DFT results

C₃₄H₂₀F₄O₂ (No. 2), at 4.5 GPa | mBEEF (remark: doubtful) | hole mass (harmonic mean over directions) 1.595 m_e
AgK₅O₂Se (No. 123), on the lattice of K5AgO2Po | AK13 (remark: doubtful) | hole mass (harmonic mean over directions) 4.031 m_e